Computed values

KNaAs$_3$ (Fmmm)
functional: r²SCAN+rVV10
E(VB) − E(VB−1): 0.62 eV